First-principles data

4H-SiC (P63mc), Be on C's site, 4H polytype, charge +4, on the C site with 4 Si at 1.89 Å, atom: Be with 3 C at 1.83 Å and 6 Si at 2.31 to 2.39 Å, part of the defect by r²SCAN -> Be Bader charge q (ground state) 1.49 e